First-principles data

gaseous BeH2⁺, doublet, in loosely held pieces, cation of: beryllium dihydride by ωB97X-D3(BJ) -> Be partial atomic charge (Hirshfeld) 0.76 e, q_Hirshfeld per H atom 0.12 e, Be Hirshfeld spin population 0.92, per-atom H Hirshfeld spin population 0.04